A15 Nb
functional: DFT (PBEsol)
bulk modulus B$_{0}$: 176 GPa
experimental value: Nb (Im-3m): bulk modulus 171 GPa (isothermal, diamond anvil cell XRD)

Sc$_{8}$SnSi$_{3}$N$_{2}$ (Amm2)
functional: PET-OMat-S (machine-learned potential)
bulk modulus B$_{0}$: 93 GPa

C15 ScIr2 (Fd-3m), on the lattice of UIr2
functional: DFT (PBEsol)
bulk modulus B$_{0}$: 194 GPa

scandium thallium selenide Sc$_{2}$TlSe (R3m)
functional: PET-MAD-S 1.6 (machine-learned potential)
bulk modulus B$_{0}$: 71 GPa

yttrium copper phosphide YCu$_{3}$P$_{2}$ (P$\bar{3}$m1)
functional: HSE06 hybrid DFT
bulk modulus B$_{0}$: 114 GPa

cubic AgTaO$_{3}$, at the lattice parameters of KTaO$_{3}$
functional: r2SCAN meta-GGA
bulk modulus B$_{0}$: 203 GPa

Ag2 Ge1 S2 Se2 Zn1 (Fmm2)
functional: SevenNet-l3i5 (machine-learned potential)
bulk modulus B$_{0}$: 50 GPa

Ga$_{3}$Te$_{2}$Se$_{2}$ (C2/m)
functional: PET-OMat-S (machine-learned potential)
bulk modulus B$_{0}$: 32 GPa